Ta3TiV6W2 [R3m] / PET-OMAD-S (machine-learned potential) / cell volume per atom 15 Å3/atom
Al2 Cu1 Ti1 [R-3m], zinc on the copper site (next to 6 Cu and 6 Ti), 1 in 8 / PBEsol (remark: doubtful: the average over energy may be far from the value at the Fermi level itself, and can even change the other way) / density of states within about 0.4 eV of the Fermi energy 0.738 states/eV per atom
Mg1 Pd8 [I4/mmm], (110) face, 11.7 Å film / PET-OMat-S (machine-learned potential) / surface energy γ 1.4 J m⁻²
Mg1 O1 [P63mc], (11-20) face, 4.9 Å film / TM (remark: doubtful: it includes the strain energy of another functional's geometry) / surface energy γ 1.6 J m⁻²; vs measured: Mg1 O1 (phase not stated): surface energy 1.2 J/m² (single crystal, 77 K, approximate mean effective surface energy to initiate cleavage, pre-cracked and tested at -196 C, double-cantilever beam cleavage)
La8Ge3AsTe4 [R-3m], neutral Ge vacancy, 32-atom cell / r2SCAN / density of states within about 0.4 eV of the Fermi energy 0.378 states/eV per atom
Ag1 Br1 O2 Sr2 [R-3m], cadmium on the silver site, 1 in 4 / PBEsol (remark: doubtful: the moment doesn't fit the electron count, so bands are partly filled on this k-mesh) / total spin magnetic moment of the cell 0.852 Bohr magnetons / largest local magnetic moment (spin contribution) 0.128 Bohr magnetons
Ir7 Nb1 [Fm-3m], neutral missing iridium atom (next to 10 Ir and 2 Nb), 32-atom cell / r2SCAN+SOC / density of states within about 0.4 eV of the Fermi energy 0.773 states/eV per atom
C4 Nb3 V3 [Amm2] / PBEsol / enthalpy of formation -0.2 eV atom⁻¹